Calculated properties

DFT (r2SCAN) run on Y3Tc2Si3 (Cmcm, No. 63) finished: crystallographic density Dx = 5.77 g cm⁻³, formation energy ΔEcp relative to the most competing phases = 13 meV/atom, cohesive energy of the solid = 5.61 eV/atom, DOS at EF = 0.73 per eV per atom
PBEsol, for the best-conducting or the mean polarisation run on Nb3Te4 (Pm-3m, No. 221), wavelength: 633, thickness: 10 finished: ħω_p of the lowest plasmon (most conductive polarisation or polarisation average) = 19.14 eV
r²SCAN+rVV10 run on BaBi3 (Pm-3m, No. 221) finished: solar absorptivity of a planar surface = 25 %, LSPR quality factor −ε′/ε″ (λ = 532 nm) = 1.09, R at 532 nm = 71 %, daylight transmittance at a film thickness of 10 nm = 28 %, polarization-dependent reflectance difference (532 nm) = 0 points
r²SCAN+rVV10 run on La3Ge2Br2Cl (C2/m, No. 12), no spin finished: V/N = 27.1 Å3/atom
r²SCAN+rVV10 run on ZrTi(CN2)N2 (P3m1) finished: lowest Γ-point optical vibrational wavenumber = 145 1/cm, highest optical phonon frequency for q → 0 including the nonanalytic term = 2233 1/cm
G0W0@r²SCAN (with r²SCAN's spin-orbit coupling added) run on CaZnSn2P4 (I-4, No. 82) finished: calculated smallest direct gap from G0W0 with spin-orbit coupling = 1.51 eV, calculated G0W0+SOC direct–fundamental gap difference = 0.00 eV
rev-vdW-DF2 run on germanous chloride (C2/c, No. 15) finished: V/N = 28.1 Å3/atom
DFT (r2SCAN) run on Sr2Y5As5 (I4/mmm) finished: largest local moment = 0.03 μB, magnetization = 0.02 T, abs((N_↑ − N_↓)/(N_↑ + N_↓)) at EF = 46 %
r²SCAN+D4 run on silver monoiodide (P63/mmc, No. 194) finished: electron density-of-states effective mass = 0.20 m_0, minimum CB to CB+1 separation ΔE_min around the CBM = 0.30 eV, m*e along the lightest axis = 0.16 m_0, largest principal value of the conduction-band effective mass tensor = 0.38 m_0, vertical energy gap from the conduction band edge to the next band up = 0.55 eV, density of states effective mass of holes mdh = 2.32 m_0; vs expt.: AgI (phase not stated): electron mass = 0.53 m_e (weighted average over directions)
r²SCAN+rVV10 run on AsTe (Fm-3m, No. 225) finished: net magnetic moment μ = 0.00 μ_B/atom
phonons alone in PBEsol, at 300 K run on Zr3CdN (Pm-3m, No. 221) finished: electron mean free path λ (300 K) = 4.0 nm
self-consistent phonons (a learned potential corrected by r²SCAN+rVV10, on DFT's structure as the potential relaxed it when warm) run on lutetium sesquitelluride (Fddd, No. 70) finished: equilibrium volume at 600 K (SCPH, r2SCAN-corrected MLIP) = 33.16 Å3/atom, anharmonicity score σ^A at 600 K from SCPH using an r2SCAN+rVV10-corrected MLIP = 0.29
DFT (PBE) run on NaRuAs (P4/nmm, No. 129) finished: formation energy per atom = -0.40 eV/atom
r²SCAN, of the electrons alone, at long wavelengths run on Ca13Mg8Te7O42 (Cm) finished: n = 1.853, birefringence δ = 0.021
r²SCAN+rVV10 run on Cs3RhCl2F4 (I4/m, No. 87) finished: V/N = 24.7 Å3/atom
DFT (PBEsol) run on ScTiSi (P4/nmm, No. 129), wavelength: 633, thickness: 10 finished: CIELAB chroma = 3, solar absorptivity of a planar surface = 46 %, daylight transmittance at a film thickness of 10 nm = 22 %, spectral width of the hyperbolic region = 0.00 eV, polarization-dependent reflectance difference (633 nm) = 1 points, spectrally averaged (400–700 nm) volume-normalised absorption of a small nanosphere in water = 15.7 μm² per μm³